formula  system  functional  remark  result
B adatom on the Ir(211) surface with an initial F areal density of 14.6 nm⁻²  periodic surface cell of 1.09 square nanometres  optB88-vdW//rev-vdW-DF2  the same calculation in rev-vdW-DF2 missed its lab check on clean surfaces; the layer rearranges into a higher form than its reference, and a lower one may exist; an adsorbed state may be short-lived; the layer has a lower arrangement that the search missed  E_form using BH3 gas and H2 gas as references 0.07 eV; adsorption energy difference from the bare surface (positive if weaker) 2.05 eV
chlorine incorporated in place of oxygen in an amorphous In-Ga-O network (In-to-Ga ratio of 3 to 1)  averaged over sites, EF = CBM, ½Cl2 and ½O2 references  HSE06  a learned potential made the glass; not checked against measurements; some sites trap no further electrons  E_f (q = +1) 2.06 eV